DFT results

We ran optB88-vdW//rev-vdW-DF2 on the reaction CH3C(CH2)C(CH3)CH2O* + O* → CH3C(CH2)C(CH3)CHO* + OH* on Ru(10-15) (remark: the same calculation in rev-vdW-DF2 missed its lab check) and found that its E_act vs. separately adsorbed reactants is 1.83 eV.

When the reaction Mo((CH3)3CN)2(N(CH3)2)2* + O* → Mo(CH3C(CH2)(CH3)N)((CH3)3CN)(N(CH3)2)2* + OH* on Mo(110) precovered with 9.1 O per nm² (simulation cell of 1.75 nm² in the surface plane) is calculated with RPBE//rev-vdW-DF2 (remark: the layer rearranges into a higher form than its reference, and a lower one may exist), the E_act vs. separately adsorbed reactants is 1.53 eV.